First-principles data

Calculations on GeS (P4/nmm) with HSE06 + SOC yield a σaa/τ at zero doping and T = 600 K of 0.00033 ×10¹⁸ per Ω m s, a σaa/τ at zero doping and T = 900 K of 0.027 ×10¹⁸ per Ω m s, an intrinsic electrical conductivity in the c direction divided by the relaxation time at 600 K of 6.7e-05 ×10¹⁸ per Ω m s and an intrinsic electrical conductivity in the c direction divided by the relaxation time at 900 K of 0.0084 ×10¹⁸ per Ω m s.
Calculations on NaCuO2 (C2/m) with r2SCAN + SOC (remark: The undoped crystal's own electrons and holes change the coefficient by 10 μV/K or more up to 10¹⁸ per cm³ at 600 K and up to 10¹⁹ at 900 K, and the second set's often at heavier doping and lower temperature too. Those values, of which some even have their sign reversed, hang on the gap, and on giving electrons and holes the same relaxation time. r2SCAN usually makes a gap too narrow. HSE06 gives these bands a gap of 2.52 eV) yield an undoped electrical conductivity over relaxation time at 600 K of 0.0051 ×10¹⁸ per Ω m s and an undoped electrical conductivity over relaxation time at 900 K of 0.15 ×10¹⁸ per Ω m s.